Simulation summary

## hexagonal perovskite VCsCl₃
PBEsol+DMFT results
remark: not the ground state
largest screened d-shell local moment in the paramagnetic phase: 2.951 μ_B
instantaneous d-shell moment (maximum over sites): 3.026 μ_B

## BNbO₄ [#82], on the lattice of BVO4
PBEsol+DMFT results
largest screened d-shell local moment in the paramagnetic phase: 0.000 μ_B
instantaneous d-shell moment (maximum over sites): 1.400 μ_B

## VAlO₄ [#227]
PBEsol+DMFT results
largest screened d-shell local moment in the paramagnetic phase: 0.000 μ_B
instantaneous d-shell moment (maximum over sites): 1.471 μ_B

## pyrochlore Lu2V2O7 [Fd-3m], at 9 GPa
PBEsol+DMFT results
largest screened d-shell local moment in the paramagnetic phase: 0.979 μ_B
instantaneous d-shell moment (maximum over sites): 1.522 μ_B

## RhPtW [#107]
PBEsol+DMFT results
largest screened d-shell local moment in the paramagnetic phase: 0.067 μ_B
instantaneous d-shell moment (maximum over sites): 1.263 μ_B
ratio of the quasiparticle effective mass to the band mass: 1.058

## InRh₃ [#221]
PBEsol+DMFT results
largest screened d-shell local moment in the paramagnetic phase: 0.111 μ_B
instantaneous d-shell moment (maximum over sites): 1.244 μ_B
ratio of the quasiparticle effective mass to the band mass: 1.218

## AgTiZr₂ [#131]
PBEsol+DMFT results
largest screened d-shell local moment in the paramagnetic phase: 0.450 μ_B
instantaneous d-shell moment (maximum over sites): 1.710 μ_B
ratio of the quasiparticle effective mass to the band mass: 1.208

## TiZrHfSe₆ [#149]
PBEsol+DMFT results
largest screened d-shell local moment in the paramagnetic phase: 0.000 μ_B
instantaneous d-shell moment (maximum over sites): 1.449 μ_B

## RhMnTiGe [#216], +1.6% biaxial strain in the (001) plane, other dimensions held
PBEsol+DMFT results
largest screened d-shell local moment in the paramagnetic phase: 0.132 μ_B
instantaneous d-shell moment (maximum over sites): 1.841 μ_B

## TaVCrRu [P4mm]
PBEsol+DMFT results
largest screened d-shell local moment in the paramagnetic phase: 0.122 μ_B
instantaneous d-shell moment (maximum over sites): 1.861 μ_B
ratio of the quasiparticle effective mass to the band mass: 1.170

## Ba2RuRhGe2 [P-4m2], +0.5% uniaxial strain along [100]
PBEsol+DMFT results
largest screened d-shell local moment in the paramagnetic phase: 0.063 μ_B
instantaneous d-shell moment (maximum over sites): 1.430 μ_B
ratio of the quasiparticle effective mass to the band mass: 1.042

## FeGeO₃ [#51]
PBEsol+DMFT results
largest screened d-shell local moment in the paramagnetic phase: 3.848 μ_B
instantaneous d-shell moment (maximum over sites): 3.870 μ_B